Ge(100)(2×1) with two Br atoms per dimer (one on each Ge), etch step (*Ge)2(*GeBr)GeBr + HBr(g) → (*Ge)(*GeBr)GeBr2 + *GeH (HBr breaking the Ge-Ge back bond), 1.28 nm² cell / HSE06-D3(BJ)//r2SCAN+rVV10 (remark: its k-points omit Γ, so the gap may be too wide) / computed E_gap (thin slab, incl. surface states, before reaction): 1.64 eV / E_HOMO (slab, before reaction, vs. vacuum): -6.30 eV / LUMO level of the slab before the etch step (E_vac = 0): -4.66 eV / computed HOMO–LUMO gap of the thin slab at the transition state, including surface states: 1.51 eV / computed electronic gap of the thin slab model with surface-bound products, counting surface states: 1.60 eV